First-principles data

Task: estimate the r2SCAN+rVV10 result for Na2WBr6 [R-3].
Answer: ρ$_{calc}$ 4.59 g/cm³, energy above the convex hull of competing phases 28 meV per atom and E$_{coh}$ per atom 3.25 eV per atom

Task: estimate the r2SCAN meta-GGA result for BiB3O6 [R3].
Answer: E$_f$ -2.2 eV per atom

Q: What does r2SCAN meta-GGA give for Y$_3$Ir$_2$ [P4/mbm, #127]?
A: The E$_f$ is -0.8 eV per atom.

Task: estimate the DFT (PBE) result for BeMnSiO$_4$ [Pc, #7].
Answer: E$_f$ -2.3 eV per atom

Task: estimate the DFT (PBE) result for Sr3SnS [Pnma].
Answer: mean atomic volume 34 Å3/atom

Task: estimate the r2SCAN meta-GGA result for Ca3VN3 [Cmcm].
Answer: elastic shear modulus 55 GPa and Young's modulus (Y) 138 GPa

Q: What does r2SCAN meta-GGA give for BiCdS$_2$Br [C2/m, #12]?
A: The magnetization M is 0.0 μB per atom.

Q: What does HSEsol give for PbGe2O6 [P-31m]?
A: The magnetization M is 0.0 μB per atom.

Q: What does r2SCAN+rVV10 give for AuIn$_2$SnP$_3$ [P3m1, #156]?
A: The mean atomic volume is 27 Å3/atom.

Task: estimate the HSE06 hybrid DFT result for TlAlF4 [I4/mcm].
Answer: computed bandgap 5.4 eV

Q: What does r2SCAN+rVV10 give for Rb$_2$HgBr$_4$ [P2$_1$/m, #11]?
A: The elastic shear modulus is 4 GPa and the Young's modulus (Y) is 10 GPa.

Q: What does r2SCAN meta-GGA give for CsNbO3 [C2/m]?
A: The elastic shear modulus is 19 GPa and the Young's modulus (Y) is 53 GPa.

Q: What does r2SCAN+rVV10 give for NaBiTi2O6 [P4mm]?
A: The energy above the convex hull of competing phases is 20 meV per atom.

Task: estimate the r2SCAN+rVV10 result for Y$_2$OCl$_4$ [P2$_1$/m, #11].
Answer: magnetization M 0.0 μB per atom

Q: What does r2SCAN+rVV10 give for Gd2AsI2 [P-3m1]?
A: The E$_f$ is -1.7 eV per atom.

Q: What does r2SCAN+rVV10 give for Na$_3$GdCl$_6$ [R$\bar{3}$, #148]?
A: The mean atomic volume is 26 Å3/atom.